crystal, space group, theory, result, experiment
HfZr2TiSe8, P2/m, r2SCAN+D3(BJ), a-axis length 6.136 angstrom; lattice constant b 3.721 angstrom; lattice parameter c 12.88 angstrom; density ρ 5.875 g/cm³; nearest-neighbor distance averaged over all atoms 2.625 angstrom; interaxial angle β in the conventional cell 90.04 deg, -
GaCuS₂, P6₃/mmc, GGA-PBEsol, a-axis length 3.580 angstrom; lattice parameter c 13.66 angstrom; density ρ 4.323 g/cm³; nearest-neighbor distance averaged over all atoms 2.197 angstrom, "GaCuS2 (chalcopyrite, I-42d): density = 4.35 g/cm³"
VK₃F₈, Cmcm, PBE+U, a-axis length 8.344 angstrom; lattice constant b 16.19 angstrom; lattice parameter c 7.133 angstrom, -
InAuO₂, R3̄m, r²SCAN, a-axis length 3.325 angstrom; lattice parameter c 18.58 angstrom; density ρ 9.630 g/cm³; nearest-neighbor distance averaged over all atoms 2.085 angstrom; shortest In–neighbor distance in the first coordination shell 2.185 angstrom; distance from indium to the furthest atom in its first coordination sphere 2.185 angstrom, -